Relaxed structures from a DFT study of Sb on As's site at the Ga core of the 90° Shockley partial in GaAs (F-43m)

They can include metastable forms and reference structures, such as a clean host or a free molecule. Learned potentials proposed many of the starting structures, and made any amorphous part.

The defect in the dipole's cell (As287Ga288Sb), relaxed in r2SCAN:
576
Lattice="19.6274 -19.6999 0.0151 21.968 19.6999 -0.0305 0 0 16.0337" pbc="T T T"
Ga 22.718 -15.997 0.009
As 15.679 -13.531 0.01
As 22.621 -13.54 0.007
Ga 18.002 -12.711 0.011
As 17.97 -10.252 0.008
As 10.982 -10.249 0.022
Ga 20.29 -9.435 0.006
As 20.325 -6.976 0.007
As 27.2 -6.991 -0.001
Ga 22.641 -6.152 0.003
Ga 29.502 -6.2 0.018
Ga 8.597 -6.112 0.018
Ga 15.707 -6.144 0.002
As 8.505 -3.656 0.017
As 22.764 -3.691 0.001
As 29.56 -3.742 0.012
Ga 3.809 -2.863 0.014
Ga 18.189 -2.871 0.002
Ga 25.083 -2.862 -0.007
As 18.538 -0.426 0.002
Ga 1.101 0.415 0.021
As 35.444 2.827 0.004
As 21.154 2.874 -0.004
Ga 23.482 3.711 -0.007
Ga 37.755 3.712 -0.012
Ga 16.783 3.79 -0.003
As 30.603 6.108 0.031
As 16.737 6.215 0.003
As 23.587 6.166 -0.003
Ga 19.025 7.014 -0.003
Ga 25.915 6.98 0.002
Ga 32.94 6.962 0
As 12.131 9.407 -0.014
As 25.95 9.441 -0.002
As 19.034 9.455 0.002
Ga 14.427 10.201 0.025
Ga 21.329 10.275 -0.007
Ga 28.275 10.265 0.011
As 21.284 12.727 -0.01
As 28.248 12.729 -0.006
Ga 16.685 13.462 -0.01
Ga 23.586 13.549 -0.012
As 23.472 16.002 -0.022
Ga 18.846 16.798 -0.021
As 3.442 -0.414 0.077
Ga 7.895 0.397 0.054
Ga 30.588 3.623 0.085
As 14.402 12.641 0.068
Ga 31.87 -3.016 0.215
Ga 13.867 0.465 0.282
As 32.427 -0.627 0.724
Ga 11.628 0.571 1.32
As 34.72 -0.617 1.742
Ga 12.18 -6.049 1.945
As 12.243 -3.568 1.856
As 28.79 -0.473 1.948
Ga 24.329 0.429 1.933
As 10.944 2.905 1.91
Ga 8.702 7.007 1.946
As 16.979 -16.816 2.011
Ga 19.284 -15.986 2.015
As 19.169 -13.534 2.012
As 26.043 -13.507 1.988
Ga 14.472 -12.743 2.016
Ga 21.475 -12.716 2.009
As 14.467 -10.262 2.01
As 21.439 -10.261 2.007
As 28.304 -10.26 1.988
Ga 30.612 -9.509 1.999
Ga 9.818 -9.385 2.03
Ga 16.803 -9.436 2.015
Ga 23.741 -9.434 2.006
As 30.603 -7.081 2.006
As 16.842 -6.969 2.021
As 23.769 -6.981 2.005
As 9.83 -6.895 2.017
Ga 19.178 -6.154 2.013
Ga 26.073 -6.174 2
As 5.024 -3.667 2.026
As 19.307 -3.693 2.017
As 26.166 -3.717 1.997
Ga 35.103 -3.036 2.008
Ga 21.643 -2.857 2.002
Ga 28.468 -2.93 2.012
Ga 14.693 -2.835 1.996
As 21.975 -0.408 1.985
Ga 17.507 0.41 2.032
Ga 39.268 0.431 1.971
As 4.232 2.871 1.998
As 17.761 2.869 2.023
As 24.645 2.876 1.988
Ga 34.155 3.576 2.008
Ga 20.054 3.701 2.019
Ga 27.015 3.674 1.997
Ga 6.486 3.752 1.958
As 27.092 6.143 2
As 34.101 6.076 1.995
As 20.137 6.158 2.003
As 13.257 6.26 2.017
Ga 29.439 6.948 2.041
Ga 15.574 6.977 2.011
Ga 22.443 6.992 2.004
As 15.579 9.416 2.025
As 22.476 9.449 2.001
As 29.465 9.435 2.015
Ga 17.869 10.24 2.008
Ga 24.79 10.275 2.002
As 17.829 12.688 2.007
As 24.762 12.735 1.996
Ga 20.115 13.524 1.996
Ga 27.08 13.572 2.001
As 20.002 15.977 1.983
Ga 22.282 16.816 1.98
As 21.953 19.272 1.985
Ga 32.888 -6.305 2.114
Ga 7.345 -2.79 2.063
As 15.224 -0.434 2.089
Ga 4.644 0.423 2.065
As 31.709 2.774 2.138
Ga 13.155 3.849 2.066
As 32.852 -3.873 2.239
As 7.026 -0.337 2.203
Ga 31.034 0.399 2.453
As 11.747 -0.372 3.652
Ga 11.19 -2.76 3.92
As 38.071 -0.43 3.913
Ga 27.647 0.409 3.902
Ga 35.689 0.416 3.879
Ga 9.836 3.792 3.93
As 9.843 6.228 3.941
As 20.435 -16.825 4.017
Ga 22.727 -15.996 4.02
As 15.676 -13.543 4.015
As 22.616 -13.545 4.013
Ga 17.999 -12.72 4.014
Ga 24.907 -12.723 4.006
As 10.982 -10.26 4.027
As 17.972 -10.262 4.013
As 24.864 -10.276 4.007
Ga 27.158 -9.479 3.996
Ga 13.306 -9.387 4.006
Ga 20.291 -9.442 4.011
As 20.328 -6.985 4.01
As 27.157 -7.045 4.004
As 13.325 -6.9 3.985
Ga 29.465 -6.333 4.01
Ga 22.64 -6.154 4.006
Ga 15.686 -6.122 4.028
Ga 8.674 -6 4.028
As 29.458 -3.917 4
As 36.233 -3.769 4.031
As 15.787 -3.661 4.043
As 22.761 -3.698 4.002
As 8.697 -3.494 4.032
Ga 3.783 -2.877 4.018
Ga 18.165 -2.852 4.021
Ga 25.074 -2.874 3.997
As 3.438 -0.423 4.017
As 25.349 -0.42 3.973
Ga 1.122 0.42 3.994
Ga 20.878 0.42 4.025
As 28.153 2.832 4.024
As 14.287 2.865 3.986
As 21.179 2.871 4.015
As 35.414 2.858 3.995
As 7.553 2.996 3.995
Ga 16.584 3.685 4
Ga 23.503 3.706 4.001
Ga 37.752 3.7 3.977
As 16.683 6.138 4.013
As 23.602 6.167 4.002
Ga 32.942 6.948 4.009
Ga 12.126 7.037 4.013
Ga 18.984 6.961 4.005
Ga 25.931 6.992 4.003
As 19.011 9.413 4.007
As 12.121 9.459 4.016
As 25.972 9.461 4.001
Ga 14.436 10.193 4.037
Ga 21.308 10.251 4.005
Ga 28.303 10.305 4.011
As 21.27 12.706 4
As 28.307 12.788 4
Ga 16.685 13.481 4.019
Ga 23.571 13.533 3.996
As 23.453 15.986 3.986
Ga 18.848 16.818 3.98
As 18.528 -0.407 4.078
Ga 14.048 0.388 4.054
Ga 30.572 3.615 4.133
As 30.598 6.101 4.073
As 14.42 12.622 4.079
Ga 31.668 -3.044 4.242
Ga 8.064 0.61 4.29
As 31.154 -0.638 4.77
Ga 10.301 0.599 5.336
As 28.851 -0.62 5.761
As 34.775 -0.48 5.927
Ga 39.245 0.419 5.927
As 10.935 2.923 5.906
As 16.954 -16.826 6.015
Ga 19.267 -15.999 6.018
As 19.159 -13.544 6.021
As 26.038 -13.504 6.025
Ga 14.509 -12.702 6.019
Ga 21.467 -12.725 6.019
As 21.43 -10.269 6.017
As 28.304 -10.26 6.001
As 14.486 -10.235 6.007
Ga 30.602 -9.474 6.034
Ga 9.819 -9.39 6.031
Ga 16.82 -9.43 6.017
Ga 23.731 -9.444 6.008
As 16.859 -6.973 6.015
As 23.754 -6.995 6.012
As 30.598 -7.046 6.04
As 9.829 -6.9 6.03
Ga 19.19 -6.155 6.014
Ga 26.058 -6.203 6.009
Ga 12.177 -6.055 6.011
As 26.126 -3.756 6.01
As 4.997 -3.699 6.015
As 19.321 -3.699 6.011
As 12.23 -3.569 6.011
Ga 28.424 -3.023 5.984
Ga 21.655 -2.865 6.011
Ga 35.076 -2.944 6.018
Ga 7.304 -2.811 6.015
As 21.992 -0.419 6.02
Ga 24.31 0.439 5.999
As 4.221 2.875 6.015
As 17.7 2.863 6.011
As 24.632 2.884 6.013
Ga 13.229 3.71 5.984
Ga 20.018 3.687 6.005
Ga 26.985 3.702 6.004
Ga 34.235 3.692 6.038
Ga 6.483 3.756 6.022
As 20.125 6.146 6.009
As 13.252 6.162 5.99
As 27.081 6.163 6.014
As 34.155 6.155 6.011
Ga 8.704 6.999 5.961
Ga 15.55 6.956 6.018
Ga 22.436 6.976 6.004
Ga 29.424 6.977 6.05
As 15.571 9.399 6.038
As 22.469 9.435 6.006
As 29.458 9.453 6.023
Ga 17.866 10.218 6.011
Ga 24.784 10.258 6.005
As 17.836 12.665 6.01
As 24.75 12.717 5.999
Ga 20.114 13.528 6.002
Ga 27.066 13.548 5.997
As 20.002 15.986 5.989
Ga 22.284 16.825 5.989
As 21.969 19.284 5.963
Ga 32.896 -6.291 6.092
Ga 14.643 -2.787 6.06
As 6.744 -0.402 6.094
Ga 4.463 0.413 6.055
Ga 17.326 0.418 6.073
As 32.864 -3.857 6.173
As 14.932 -0.336 6.202
As 31.91 2.826 6.151
Ga 32.549 0.444 6.46
As 10.192 -0.388 7.643
Ga 10.814 -2.775 7.915
As 25.511 -0.421 7.939
Ga 27.902 0.42 7.897
Ga 35.927 0.392 7.882
Ga 9.865 3.77 7.923
As 20.42 -16.828 8.026
Ga 22.709 -15.997 8.025
As 15.679 -13.532 8.027
As 22.617 -13.54 8.023
Ga 18.002 -12.714 8.028
Ga 24.899 -12.679 8.015
As 17.972 -10.256 8.025
As 10.982 -10.25 8.039
As 24.874 -10.235 8.015
Ga 13.317 -9.416 8.016
Ga 20.291 -9.437 8.023
Ga 27.177 -9.436 8.003
As 20.327 -6.978 8.023
As 27.198 -6.988 8.015
As 13.357 -6.944 7.993
Ga 22.643 -6.154 8.019
Ga 29.499 -6.192 8.035
Ga 8.596 -6.114 8.035
Ga 15.707 -6.144 8.019
As 36.225 -3.796 8.005
As 8.502 -3.658 8.034
As 15.835 -3.688 8.014
As 22.767 -3.694 8.018
As 29.558 -3.736 8.029
Ga 3.806 -2.866 8.031
Ga 18.193 -2.87 8.018
Ga 25.085 -2.863 8.01
As 18.536 -0.425 8.019
As 38.222 -0.438 7.965
Ga 1.098 0.414 8.037
Ga 20.856 0.422 8.001
As 35.444 2.827 8.02
As 7.621 2.879 7.997
As 21.148 2.871 8.012
As 28.194 2.859 7.983
As 14.363 2.995 8.005
Ga 16.644 3.749 8.016
Ga 23.478 3.709 8.01
Ga 37.755 3.711 8.004
As 30.605 6.108 8.048
As 9.836 6.205 7.96
As 16.71 6.184 8.021
As 23.585 6.164 8.014
Ga 12.134 6.981 7.99
Ga 19.003 6.989 8.014
Ga 25.914 6.979 8.019
Ga 32.941 6.962 8.017
As 12.128 9.413 8.002
As 19.022 9.436 8.019
As 25.948 9.439 8.015
Ga 14.425 10.203 8.042
Ga 21.319 10.264 8.01
Ga 28.273 10.264 8.027
As 21.278 12.719 8.007
As 28.246 12.727 8.011
Ga 16.685 13.462 8.007
Ga 23.581 13.543 8.004
As 23.469 15.998 7.995
Ga 18.846 16.798 7.996
As 3.439 -0.417 8.093
Ga 7.9 0.398 8.075
Ga 30.592 3.623 8.102
As 14.401 12.643 8.084
Ga 31.87 -3.014 8.232
Ga 13.886 0.613 8.29
As 32.428 -0.625 8.741
Ga 11.639 0.611 9.32
As 34.721 -0.616 9.758
As 12.242 -3.568 9.87
Ga 24.331 0.427 9.948
As 10.964 2.933 9.908
As 16.977 -16.817 10.029
Ga 19.282 -15.987 10.033
As 19.169 -13.535 10.03
As 26.038 -13.506 10.002
Ga 14.473 -12.744 10.033
Ga 21.474 -12.716 10.026
As 14.468 -10.263 10.027
As 21.439 -10.261 10.024
As 28.3 -10.255 10.002
Ga 30.607 -9.498 10.01
Ga 9.819 -9.385 10.047
Ga 16.805 -9.439 10.03
Ga 23.74 -9.434 10.024
As 30.6 -7.073 10.021
As 16.845 -6.974 10.033
As 23.769 -6.981 10.023
As 9.83 -6.894 10.034
Ga 19.18 -6.155 10.028
Ga 26.073 -6.174 10.018
Ga 12.181 -6.05 9.961
As 5.021 -3.669 10.043
As 19.31 -3.695 10.032
As 26.166 -3.717 10.016
Ga 35.103 -3.035 10.024
Ga 21.646 -2.859 10.018
Ga 28.468 -2.929 10.031
Ga 14.687 -2.814 9.995
As 28.791 -0.472 9.967
As 21.977 -0.411 10
Ga 17.501 0.41 10.049
Ga 39.267 0.431 9.988
As 4.223 2.87 10.011
As 17.721 2.868 10.021
As 24.649 2.874 9.999
Ga 34.156 3.576 10.026
Ga 20.025 3.698 10.018
Ga 27.018 3.674 10.012
Ga 6.474 3.753 9.969
Ga 13.209 3.82 9.965
As 27.093 6.142 10.016
As 34.102 6.076 10.012
As 13.266 6.24 10.014
As 20.13 6.153 10.018
Ga 8.695 7.014 9.956
Ga 15.571 6.982 10.024
Ga 22.438 6.988 10.018
As 15.579 9.419 10.041
As 22.472 9.446 10.017
As 29.465 9.435 10.031
Ga 17.868 10.238 10.024
Ga 24.787 10.273 10.018
As 17.829 12.686 10.023
As 24.76 12.733 10.012
Ga 20.114 13.522 10.013
Ga 27.078 13.571 10.018
As 20.001 15.976 10
Ga 22.281 16.815 9.997
As 21.951 19.271 10.001
Ga 32.887 -6.302 10.131
Ga 7.342 -2.791 10.08
As 15.211 -0.403 10.081
Ga 4.637 0.423 10.08
Ga 29.439 6.948 10.057
As 7.02 -0.339 10.217
As 31.71 2.774 10.155
As 32.852 -3.871 10.256
Ga 31.035 0.399 10.471
As 11.749 -0.361 11.649
Ga 11.191 -2.751 11.93
As 38.071 -0.43 11.931
Ga 27.647 0.409 11.921
Ga 35.689 0.416 11.896
As 14.288 2.864 11.933
Ga 9.825 3.806 11.923
As 20.434 -16.825 12.035
Ga 22.726 -15.996 12.037
As 15.676 -13.543 12.032
As 22.616 -13.545 12.031
Ga 18 -12.72 12.032
Ga 24.907 -12.723 12.023
As 10.982 -10.26 12.044
As 17.973 -10.262 12.031
As 24.864 -10.276 12.024
Ga 27.159 -9.48 12.014
Ga 13.306 -9.387 12.022
Ga 20.291 -9.442 12.028
As 20.329 -6.985 12.028
As 27.157 -7.045 12.023
As 13.326 -6.9 12
Ga 29.465 -6.333 12.028
Ga 22.641 -6.154 12.025
Ga 15.686 -6.122 12.033
Ga 8.674 -5.998 12.044
As 29.458 -3.917 12.018
As 36.234 -3.768 12.048
As 15.788 -3.661 12.036
As 22.761 -3.698 12.021
As 8.698 -3.491 12.047
Ga 3.781 -2.877 12.035
Ga 18.165 -2.852 12.033
Ga 25.074 -2.874 12.016
As 3.435 -0.423 12.033
As 25.349 -0.421 11.99
Ga 1.12 0.42 12.011
Ga 20.877 0.42 12.037
As 28.153 2.832 12.041
As 21.179 2.87 12.007
As 35.414 2.858 12.013
As 7.549 2.994 11.996
Ga 16.584 3.685 12.019
Ga 23.504 3.706 12.006
Ga 37.752 3.7 11.995
As 16.684 6.138 12.025
As 9.839 6.238 11.951
As 23.603 6.167 12.015
Ga 32.942 6.948 12.025
Ga 12.125 7.04 12.003
Ga 18.984 6.961 12.022
Ga 25.931 6.992 12.017
As 19.011 9.413 12.023
As 12.121 9.462 12.017
As 25.972 9.461 12.017
Ga 21.308 10.251 12.022
Ga 28.303 10.305 12.026
As 21.27 12.706 12.016
As 28.307 12.789 12.016
Ga 16.686 13.482 12.035
Ga 23.571 13.533 12.013
As 23.452 15.986 12.003
Ga 18.848 16.818 11.997
As 18.527 -0.408 12.091
Ga 14.047 0.389 12.067
Ga 30.572 3.615 12.15
As 30.598 6.101 12.09
Ga 14.437 10.194 12.053
As 14.42 12.624 12.094
Ga 31.668 -3.044 12.26
Ga 8.059 0.608 12.3
As 31.154 -0.639 12.788
Ga 10.298 0.602 13.336
As 28.851 -0.621 13.779
As 34.774 -0.48 13.944
Ga 39.246 0.419 13.945
As 10.903 2.932 13.898
Ga 13.172 3.752 13.874
As 16.956 -16.825 14.033
Ga 19.269 -15.998 14.037
As 19.16 -13.543 14.039
As 26.041 -13.505 14.04
Ga 14.509 -12.7 14.036
Ga 21.468 -12.724 14.037
As 21.431 -10.268 14.035
As 28.307 -10.262 14.018
As 14.486 -10.234 14.024
Ga 30.607 -9.483 14.046
Ga 9.819 -9.39 14.047
Ga 16.818 -9.426 14.033
Ga 23.732 -9.445 14.027
As 16.856 -6.968 14.027
As 23.754 -6.994 14.03
As 9.828 -6.9 14.046
Ga 19.189 -6.153 14.03
Ga 26.059 -6.204 14.028
Ga 12.176 -6.053 14.025
As 26.126 -3.757 14.028
As 4.998 -3.698 14.031
As 19.318 -3.698 14.027
As 12.23 -3.568 14.021
Ga 28.424 -3.025 14.003
Ga 21.653 -2.863 14.027
Ga 35.076 -2.945 14.035
Ga 7.305 -2.809 14.031
As 21.99 -0.416 14.035
Ga 24.308 0.441 14.015
As 4.228 2.877 14.029
As 17.742 2.861 14.007
As 24.628 2.886 14.024
Ga 20.048 3.688 14.005
Ga 26.981 3.703 14.018
Ga 6.493 3.755 14.034
As 20.132 6.15 14.024
As 13.245 6.19 13.984
As 27.08 6.163 14.03
As 34.155 6.155 14.028
Ga 8.706 6.998 13.978
Ga 15.555 6.955 14.028
Ga 22.441 6.98 14.019
As 22.473 9.438 14.022
As 29.458 9.453 14.039
Ga 17.868 10.222 14.027
Ga 24.787 10.261 14.021
As 17.838 12.668 14.026
As 24.752 12.719 14.016
Ga 20.115 13.53 14.018
Ga 27.067 13.549 14.014
As 20.003 15.988 14.005
Ga 22.285 16.826 14.006
As 21.97 19.285 13.982
As 30.6 -7.053 14.056
Ga 32.896 -6.293 14.109
Ga 14.65 -2.808 14.057
As 6.74 -0.401 14.107
Ga 4.461 0.414 14.069
Ga 17.329 0.416 14.091
Ga 34.234 3.693 14.055
Ga 29.423 6.977 14.066
As 15.574 9.399 14.054
As 32.865 -3.858 14.19
As 14.938 -0.369 14.204
As 31.909 2.826 14.169
Ga 32.549 0.444 14.477
As 10.184 -0.385 15.648
Ga 10.818 -2.771 15.928
Ga 27.9 0.421 15.914
Ga 35.927 0.391 15.899
Ga 9.873 3.765 15.946
As 20.426 -16.826 16.043
Ga 24.904 -12.681 16.033
As 24.877 -10.237 16.033
Ga 13.315 -9.414 16.032
Ga 27.181 -9.44 16.022
As 13.356 -6.943 16.008
As 36.225 -3.796 16.021
As 15.832 -3.69 16.03
As 25.508 -0.419 15.956
As 38.222 -0.437 15.982
Ga 20.858 0.425 16.018
As 7.625 2.878 16.014
As 28.189 2.86 16
Sb 14.372 2.98 16.013
As 9.837 6.199 15.978
Ga 12.133 6.973 16.007
